{"formula": "As₂In₄NP", "sg": "P1", "case": "O replacing N, 1 of 4 replaced", "xc": "GGA-PBE", "remark": "doubtful: the average over energy may be far from the value at the Fermi level itself, and can even change the other way", "electronic density of states near the Fermi level (within about 0.4 eV) [states/eV per atom]": 0.099}
{"formula": "cobalt nickel silicide CoNi₃Si₈", "sg": "Cmmm", "case": "neutral Ni monovacancy (site 2 of 2), 24-atom host supercell", "xc": "GGA-PBEsol", "electronic density of states near the Fermi level (within about 0.4 eV) [states/eV per atom]": 0.269}
{"formula": "niobium tungsten molybdenum selenide NbW₂MoSe₈", "sg": "P3m1", "xc": "GGA-PBEsol", "electronic density of states near the Fermi level (within about 0.4 eV) [states/eV per atom]": 0.214}
{"formula": "Ni3Sn", "sg": "P63/mmc", "case": "As substituting for Sn, 1 in 6", "xc": "GGA-PBEsol", "electronic density of states near the Fermi level (within about 0.4 eV) [states/eV per atom]": 0.773}